First-principles data

Compound	System	Method	Remark	Thermochemical threshold energy at 0 K [eV]
gas-phase dissociative ionization e⁻ + OsMe2 → OsMe + CH3⁺ + 2 e⁻	-	ωB97M-V//ωB97X-D3(BJ)	not checked against measurements	12.42
gas-phase dissociative ionization e⁻ + MoO2(acac)2 → MoO2(acac)⁺ + acac + 2 e⁻	acac: acetylacetonato	PBE0-D3(BJ)//ωB97X-D3(BJ)	not checked against measurements	10.17
the gas-phase ion-pair formation e⁻ + Si(iBu)Cl3 → Si(iBu)Cl2⁺ + Cl⁻ + e⁻	-	ωB97M-V//ωB97X-D3(BJ)	not checked against measurements	8.07
gas-phase dissociative ionization e⁻ + Al(nPr)Cl → AlCl + nPr⁺ (rearranged) + 2 e⁻	-	ωB97M-V//ωB97X-D3(BJ)	not checked against measurements	8.23
reaction TaClBr(g) + e⁻ → TaCl⁺(g) + Br(g) + 2e⁻	-	B2GP-PLYP-D3(BJ)//ωB97X-D3(BJ)	not checked against measurements; a ground state's spin is unsure	11.94
gas-phase dissociative ionization e⁻ + Ta(NtBu)(NMe2)3 → Ta(NMe2)3⁺ + NtBu + 2 e⁻	-	PBE0-D3(BJ)//ωB97X-D3(BJ)	not checked against measurements	10.93
gas-phase ion-pair formation e⁻ + Rh(chd) → Rh⁻ + chd⁺ + e⁻	chd: 1,3-cyclohexadiene	PBE0-D3(BJ)//ωB97X-D3(BJ)	not checked against measurements; an atom's spin-orbit lowering may be too small	8.84
gas-phase dissociative ionization e⁻ + WF5(NHMe) → WF4(NHMe)⁺ + F + 2 e⁻	-	r2SCAN-D4//ωB97X-D3(BJ)	not checked against measurements	12.68